Experimentally, Al2ZnO4 (Fd-3m) has a thermal conductivity of 27.3 W/(m K) (ceramic, 97.0% dense, xenon flash). Calculations on Al2ZnO4 spinel (temperature: 300) with r2SCAN meta-GGA yield a lattice thermal conductivity κ_L in the c direction at 300 K from the phonon BTE with the r2SCAN functional of 29.19 W/(m K).
Calculations on tetragonal Ni8Co in I4/mmm with r2SCAN meta-GGA yield a net spin moment of 0.87 Bohr magnetons per atom.
Calculations on Mo7Si in Pm-3 with phonons alone in r²SCAN, at 300 K yield an electron λ_mfp (300 K, r2SCAN) of 2.8 nm.
With r²SCAN+rVV10, we obtain for orthorhombic Bi2Mg in Pnnm a net spin moment of 0.00 Bohr magnetons per atom.
With HSE06 hybrid DFT, we obtain for cubic Zn3Sb2Se6 in I-43m a calculated band gap of 2.79 eV.
Calculations on the orthorhombic WNb3 (102) surface in Pmma with r2SCAN meta-GGA yield a surface formation energy of 2.82 J m-2.
With r²SCAN+rVV10, we obtain for monoclinic AgCuAsP3 in P21/c a modulus of elasticity in shear of 27 GPa and a Young's modulus (Y) of 70 GPa.
Calculations on the tetragonal Al3Ti (118) surface in I4/mmm with r2SCAN meta-GGA yield a work function φ of 4.28 eV.